First-principles data

[HSE06] wurtzite AlN (P63mc), Be on Al's site next to C on N's site, charge +1, spin 1/2, about Cs symmetry, nucleus: N with 4 Al at 1.85 to 1.91 Å, 3.16 Å from the atom with the most spin, mean of 2 alike (remark: this charge is never the stable one): isotropic hyperfine parameter A_iso of ¹⁴N = 6.04 MHz, axial part b of the ¹⁴N hyperfine interaction (A∥ = a_iso + 2b) = 2.06 MHz, ¹⁴N NQCC = -0.37 MHz, asymmetry of the EFG tensor = 0.70, Voronoi atomic spin population ρ = 0.037 electrons, s-orbital spin population in the atom's PAW sphere = 0.003 electrons